{"compound": "Ga4SbAs3", "space_group": "P-43m", "system": "(100) surface, ending in half a plane of SbAs over 2 Ga", "method": "r²SCAN+rVV10", "surface energy per unit area [J/m²]": 0.99}
{"compound": "Zn3BeSe4", "space_group": "I-42m", "system": "(001) surface, ending in half a plane of Zn over 2 Se", "method": "r²SCAN", "surface energy per unit area [J/m²]": 0.68}
{"compound": "(001) Cu2ZnSiTe2S2 surface", "space_group": "C2", "system": "terminated by a half-occupied layer of Zn over Te", "method": "r²SCAN", "surface energy per unit area [J/m²]": 0.48}
{"compound": "(101) Sc5Si2Te surface", "space_group": "I4/mcm", "system": "terminated by a half-occupied layer of Sc over Sc and Si", "method": "r²SCAN", "surface energy per unit area [J/m²]": 1.34}
{"compound": "ScRhGe", "space_group": "Pnma", "system": "(101) surface, ending in Ge over Sc", "method": "r²SCAN", "surface energy per unit area [J/m²]": 1.48}
{"compound": "(0001) Ca3Mg2Cu2Sb4 surface", "space_group": "P-3m1", "system": "terminated by Mg over Sb", "method": "r²SCAN+rVV10", "surface energy per unit area [J/m²]": 0.71}
{"compound": "Cu3AlSe4", "space_group": "I-42m", "system": "(001) surface, ending in half a plane of Cu over 2 Se", "method": "r²SCAN", "surface energy per unit area [J/m²]": 0.53}
{"compound": "(110) Ba3AsN surface", "space_group": "C2/m", "system": "terminated by BaAs over 2 Ba", "method": "r²SCAN+rVV10", "surface energy per unit area [J/m²]": 0.53}
{"compound": "BaSe2O5", "space_group": "P21/c", "system": "(011) surface, ending in half a plane of O over Se, O, O, Se, half a plane of O and O", "method": "r²SCAN", "surface energy per unit area [J/m²]": 0.30}
{"compound": "CsH3P2O6", "space_group": "P-1", "system": "(011) surface, ending in 2 H over half a plane of O and O", "method": "r²SCAN", "surface energy per unit area [J/m²]": 0.26}
{"compound": "cupric tungstate (CuWO4)", "space_group": "P-1", "system": "(110)-oriented surface, terminated by O over WO", "method": "r²SCAN", "surface energy per unit area [J/m²]": 0.27}
{"compound": "(100) SrCrF4 surface", "space_group": "I4/mcm", "system": "terminated by 2 F over SrCr", "method": "r²SCAN+U", "surface energy per unit area [J/m²]": 0.57}
{"compound": "(010) CuMgInTe3 surface", "space_group": "Cm", "system": "terminated by CuMgInTe3 over CuMgInTe3", "method": "r²SCAN+rVV10", "surface energy per unit area [J/m²]": 0.45}
{"compound": "(001) KSn2Cl5 surface", "space_group": "I4/mcm", "system": "terminated by a half-occupied layer of K over 2 Cl", "method": "r²SCAN+rVV10", "surface energy per unit area [J/m²]": 0.24}
{"compound": "(110) Mn5Co3 surface", "space_group": "Cmmm", "system": "terminated by a half-occupied layer of Mn over Co", "method": "r²SCAN", "surface energy per unit area [J/m²]": 2.48}
{"compound": "(11-20) Ba7Zr(BO3)6 surface", "space_group": "R-3", "system": "terminated by a half-occupied layer of Ba2O2 over Ba", "method": "r²SCAN", "surface energy per unit area [J/m²]": 0.73}